compound	method	remark	result
Si2CN4 (100) with a MoSi2 (001) overlayer	r²SCAN+rVV10	this method failed a lab check: work of separation	work of separation (WoS) 1.66 J/m^2
tetragonal PbTiO3 (100) with an orthorhombic perovskite BaTiO3 (100) overlayer	r²SCAN+rVV10	-	work of separation (WoS) 2.63 J/m^2; smallest cross-interface atomic separation 1.99 angstrom; interfacial dipole energy -3.19 eV
YPb3 on AlN(10-10)	r2SCAN	-	γ_int 1.20 J/m^2
YPd3 contact to AlGaAs2 (001)	r²SCAN with HSE06 band edges	this method failed its lab check	electron barrier height 0.86 eV; hole barrier height 0.88 eV
R-3m RbLaO2(10-14) on P-4m2 CdZnTe2(100) [zincblende (110)]	r²SCAN+rVV10 with HSE06 band edges	-	valence-band offset (RbLaO2 minus CdZnTe2) -0.65 eV; conduction-band offset (RbLaO2 minus CdZnTe2) 2.57 eV
junction between BaTixGe1−xO3 (x = 0.75) and BaxCa1−xHfO3 (x = 0.5), (001) orientation, at the in-plane lattice constant of BaTi0.75Ge0.25O3	a dielectric-dependent hybrid with spin–orbit coupling	-	valence-band offset (BaTi0.75Ge0.25O3 minus Ba0.5Ca0.5HfO3) 0.534 eV; calculated Eg(BaTi0.75Ge0.25O3) 3.346 eV; calculated Eg(Ba0.5Ca0.5HfO3) 5.885 eV
InAs (110)/CuGaTe2 (110) interface	r²SCAN+rVV10	this method missed its lab check	conduction-band offset (InAs minus CuGaTe2) -1.06 eV
a-ZrO2 with a largely disordered La3Cu overlayer, with 2 interfacial O atoms per nm²	r2SCAN	a learned potential made the glass; this method failed its lab check	metal gate effective work function 3.477 eV